pristine Co(0001), O atom (bonded to 3 Co of the surface; one of 2 alike) of the adsorbed product of the step O2 → O* + O* (O2 dissociates at its O-O bond), surface concentration Γ = 1.19 nm⁻²
functional: r2SCAN ΔSCF on r2SCAN+rVV10 geometries
remark: not checked against measurements; the product may have lower forms
O 1s BE shift from O with 2 bonded H neighbors in H2O vapor (WF of the adsorbate-free surface added): -5.80 eV
oxygen 1s chemical shift (initial-state part, relative to oxygen bonded to 2 H in H2O vapour, after adding the work function of the surface without adsorbates): 0.61 eV
final-state (FS) term of the O 1s CLS (ref. O bound to 2 H in H2O gas, adsorbate-free surface WF added): -6.41 eV

TiN(111), with a full layer of O in the places of the next N, and H on one O in three, C atom (bonded to 3 F and C; one of 2 alike) of intact adsorbed hexafluoroacetylacetone (enol), coverage 1.08 per nm²
functional: PBEsol ΔSCF on r2SCAN+rVV10 geometries
remark: not checked against measurements; an idealized termination; a bond of the surface opens
core-level C 1s binding-energy shift (relative to C bonded to 3 F and C in gaseous Hhfac, a mean over 2 such atoms, after adding the adsorbate-free surface's work function): -3.54 eV

isolated Co adatom at the A step of stepped Ag(111) (square microfacet)
functional: transition-state theory on PBEsol with r2SCAN+rVV10's prefactor
remark: the same calculation in r2SCAN+rVV10 missed its lab check on barriers; the prefactor is assumed, and may be tenfold off
per-path rate constant for interlayer exchange down the step at 25 °C: 2.2e+08 s⁻¹
per-path rate constant for interlayer exchange down the step at 100 °C: 1.4e+09 s⁻¹
per-path rate constant for interlayer exchange down the step at 250 °C: 1.1e+10 s⁻¹
per-path rate constant for interlayer exchange down the step at 400 °C: 3.6e+10 s⁻¹

amorphous Ga-Zn oxide (Ga:Zn = 5:1), Zn atom (neighbours O at 1.91, 1.96, 2.02 and 2.05 Å; nearest metal Ga at 2.72 Å), defect-free, quenched sample 6
functional: r2SCAN ΔSCF
remark: not checked against measurements; a learned potential made the glass
Zn 2p chemical shift in binding energy, referenced to the average of all Zn sites in the defect-free film: 0.04 eV

α-aluminium oxide (space group No. 167), La_Al-Zr_Al complex, minimum-energy configuration at every charge state
functional: DD-r2SCAN
remark: not checked against measurements
relaxation volume in charge state 0: 30.7 Å3

a-InZnO (In:Zn = 2:1), In atom (bonded to 6 O; 3.32 Å from the defect) at interstitial H (charge -1; as H on metal; nearest metals Zn at 1.6 Å, Zn at 1.8 Å, Zn at 2.9 Å, In at 2.9 Å and In at 3.1 Å)
functional: LAK on r2SCAN geometries
remark: such values missed their lab check, which had only other elements; a learned potential made the glass; usually not the lowest form at this charge
¹¹⁵In C_Q: -184 MHz

aqueous-phase rupture of the Si–Ge linkage in SiH2(OH)-GeH3, a cluster mimicking SiGe, by OH⁻ in the presence of N(CH3)4⁺, with 3 extra water molecules treated explicitly, 1 mol L⁻¹ preassembled etchant, via an associative pathway
functional: ωB97M-V/SMD//B3LYP-D4
remark: this method missed its lab check; ωB97M-V's barriers for Ge and SiGe are far above those from measured etch rates
Gibbs free energy barrier at 25 °C (largest rise from the reactants or any preceding minimum): 50.5 kJ mol⁻¹
log10(k_Eyring/s⁻¹) per bond at 25 °C with 1 mol/L pre-associated etchant: 3.9

a single Fe adatom at an A step (with a square microfacet) of Ru(0001)
functional: transition-state theory on RPBE with PBEsol's prefactor
remark: the same calculation in r2SCAN+rVV10 missed its lab check on barriers
on-terrace surface-diffusion hopping rate per path at 25 °C: 2.8e+08 s⁻¹
on-terrace surface-diffusion hopping rate per path at 100 °C: 1.8e+09 s⁻¹
on-terrace surface-diffusion hopping rate per path at 250 °C: 1.5e+10 s⁻¹
on-terrace surface-diffusion hopping rate per path at 400 °C: 4.9e+10 s⁻¹

SrTiO3(001) (tetragonal, SrO-terminated), bare before adsorption of 5.0 HCl per nm², removal of one surface atom as H2O(g), simulation cell with a 1.21 nm² cross-section parallel to the surface
functional: RPBE//r2SCAN+rVV10
remark: not checked against measurements; a rebuilt layer, which a real surface needn't reach; an upper bound
E_rem, lowest value among the sites found, any ligands sourced from the surface: 1.17 eV

hexagonal germanium oxide, Se_O, dopant-favourable growth limit, (Δμ_Se, Δμ_O) = (-0.47, -2.64) eV with respect to the elements
functional: r2SCAN with HSE06 band edges
remark: not checked against measurements
formation energy in the +2 charge state with the Fermi level at the valence band maximum: -2.40 eV
formation energy in the +1 charge state with the Fermi level at the valence band maximum: -0.99 eV
formation energy in the 0 charge state with the Fermi level at the valence band maximum: 1.18 eV
midgap formation energy: 1.18 eV

two-HF pathway for Si–N cleavage in the Si(CH3)(OH)2-NHSiH3 model of SiCN in aqueous solution, with 3 extra water molecules treated explicitly, 1 mol L⁻¹ preassembled etchant, via an associative pathway
functional: PBE0-D3(BJ)/SMD//B3LYP-D4
remark: this method missed its lab check; the change with temperature is unreliable; ωB97M-V's Si-N barriers are far below those from measured etch rates
log10(k_Eyring/s⁻¹) per bond at 80 °C with 1 mol/L pre-associated etchant: 4.9

ScAl (space group No. 221), La_Sc
functional: r2SCAN meta-GGA
net Bader charge of lanthanum: 0.74 e
local magnetic moment on La: 0 μ_B
defect relaxation volume: 16.7 Å3
minimum La-Al distance: 3.09 Å
minimum La-Sc distance: 3.37 Å

ligand redistribution ScH2Cl(g) + AlH3(g) → ScH3(g) + AlH2Cl(g)
functional: r2SCAN-D4//ωB97X-D3(BJ)
remark: not checked against measurements
reaction enthalpy ΔHr (298 K): 71.1 kJ mol⁻¹

a-InGaO (In:Ga = 1:2), Ga atom (bonded to 4 O; 3.32 Å from the defect) at interstitial H (charge +1; as a hydroxyl; nearest metals Ga at 2.3 Å, In at 2.7 Å, Ga at 3.1 Å, In at 3.3 Å and Ga at 3.3 Å)
functional: r2SCAN meta-GGA
remark: such values missed their lab check; a learned potential made the glass
⁷¹Ga quadrupolar coupling constant C_Q: 19.5 MHz
EFG tensor asymmetry: 0.69

clean silicon (001) 2×1 surface under an equibiaxial in-plane strain of −3.0%, reaction Bi (adatom) + Si (top layer) → Bi (top layer) + Si (adatom) (an adatom's exchange into the top layer), cell cross-section 2.22 nm² parallel to the surface
functional: HSE06-D3(BJ)//r2SCAN+rVV10
remark: not checked against measurements
activation energy barrier (Ea): 1.09 eV
barrier for the reverse reaction: 1.10 eV

alpha-quartz SiO2 (space group P3221), N on O's site next to interstitial Li, net spin 1 μB at charge -1 and 0 μB at charge -2, in a metastable form at charge -2
functional: HISS
remark: one charge is never the lowest (negative U); a lower electronic state was found; the pair isn't bound at some charges; such values missed their lab check
E_abs for electron photoemission to the conduction band from q = -2 (vertical): 3.36 eV
vertical emission energy for radiative hole capture at charge state -2: 5.61 eV

PF3 adsorbed on Si-terminated Mo5Si3(110)
functional: optB88-vdW//rev-vdW-DF2
remark: the same calculation in rev-vdW-DF2 missed its lab check on binding energies
harmonic ΔG_ads at 200 °C, 10 Pa: 0.04 eV
harmonic ΔG_ads at 300 °C, 10 Pa: 0.29 eV
harmonic ΔG_ads at 400 °C, 10 Pa: 0.54 eV

germanium (space group No. 227), ordered alloy with Sn substituting for 1 of 16 Ge atoms, neutral Ge15Sn supercell, space group R3m, uniaxial tension along [111], all other stress components relaxed
functional: r2SCAN meta-GGA
ε_trans (⊥ load, ⊥ [1-10]) at ε_axial = +15%: -1.3 %
ε_trans (⊥ load, ⊥ [1-10]) at ε_axial = +17.5%: -1.5 %
ε_trans (⊥ load, ⊥ [1-10]) at ε_axial = +20%: -1.7 %

ordered Hf0.5Zr0.5O2 (space group No. 7), Si_Hf-V_O complex, 2Hf+1Zr-coordinated O site (mean 2.11 Å), net spin polarization 0 μB in the +2 charge state and 1 μB in the +1 charge state
functional: r2SCAN meta-GGA
remark: one charge is never the lowest (negative U); from an extrapolated curve; such barriers missed their lab check, and real ones can be far lower
electron capture barrier Eb (classical, CCD, initial charge state q = +2): 0.00 eV
Marcus barrier for electron capture in charge state +2: 0.00 eV

P substituted on the Si site at the CoSi2 (fluorite) Σ3 (112)[1-10] symmetric tilt boundary, with 2.89 solute atoms per square nanometre
functional: PBEsol + Landauer transport
remark: the same calculation in r2SCAN missed its lab check on pure metals' clean boundaries; the solute hardly binds there; the solute's site lies off the boundary plane; may not be converged
change in specific resistance relative to the clean grain boundary: 0.19 fΩ m²
RA: 1.79 fΩ m²
mean electron reflectance: 59.5 %
Landauer conductance per unit area: 0.3314 ×10¹⁵ S/m²

amorphous In-Zn oxide (In:Zn = 1:5), Zn atom (bonded to 4 O; 3.02 Å from the defect) at interstitial H (charge -1; as a hydroxyl; nearest metals Zn at 2.4 Å, Zn at 2.6 Å, Zn at 2.7 Å, Zn at 2.9 Å and Zn at 3.0 Å)
functional: HSE06 on r2SCAN geometries
remark: such values missed their lab check; a learned potential made the glass; it may ionize in a larger cell; metals trap two of the electrons, and in HSE06 such forms are almost never as stable as charge +1
C_Q(⁶⁷Zn): 14.2 MHz

4H-SiC(0001) with single-bilayer steps and hydrogen passivation everywhere but the reaction site, reaction SiH3Cl(g) → SiH3* + Cl* (dissociative adsorption) at two neighbouring atoms of a step's edge (bare C and bare C), cell cross-section 2.62 nm² parallel to the surface
functional: rev-vdW-DF2//r2SCAN+rVV10
remark: not checked against measurements
energy of adsorption before reaction, with negative values for bound states: -0.26 eV
energy change on going from the separated reactants to the product: -2.03 eV

the reaction AlCl3* → AlCl2* + Cl* on Al-terminated θ-CuAl2(001) precovered with 2.2 acac per nm², 1.83 nm² cell, acac: acetylacetonate
functional: harmonic transition-state theory on RPBE//rev-vdW-DF2
remark: the surface itself rearranges; the layer rearranges into a lower form than its reference; the saddle has no imaginary mode on a rigid slab; counts from the reactant's rearranged layer; the top may be too high, as its layer is in a higher form than the reactant's; may be too fast, as any rise to the separated fragments isn't counted
200 °C forward rate constant, log10(k/s⁻¹): 6.2
300 °C forward rate constant, log10(k/s⁻¹): 7.2
400 °C forward rate constant, log10(k/s⁻¹): 8.0

vapor-phase oxidative addition (OA) step RhCl(CO) + H2S → RhH(SH)Cl(CO)
functional: CCSD(T)//ωB97X-D3(BJ)
remark: the same calculation in ωB97M-V missed its lab check on activation energies; its basis overbinds saddles with such heavy atoms, so the barrier is probably too low
ΔH‡ (298 K, triplet path, vs. separated reactants): 25.7 kJ mol⁻¹